Formula	Space group	System	Method	Remark	Result
2H-WS2	-	point defect Mo(W), 2H polytype, at the measured lattice, charge 0, atom: S with 1 Mo at 2.40 Å and 2 W at 2.40 Å, 2.4 Å from the defect	r²SCAN ΔSCF	such values missed their lab check, which had only other elements	binding-energy shift of the S 2p photoemission peak from its position in the defect-free material -0.06 eV; initial-state component of the sulfur 2p XPS chemical shift, referenced to the defect-free host -0.02 eV; ΔE_B(S 2p) due to final-state effects (vs. the pristine host) -0.04 eV
beta-Ga2O3	C2/m, No. 12	nearest-neighbor O(i)–S(O) pair, charge 0, on the O site with 3 Ga at 1.84 to 1.94 Å, atom: S with 1 O at 1.55 Å and 3 Ga at 2.25 to 2.30 Å, part of the defect	PBEsol ΔSCF on r²SCAN geometries	such values missed their lab check, which had only other elements	S 2p XPS chemical shift vs. S on the O site (q = 0) 2.34 eV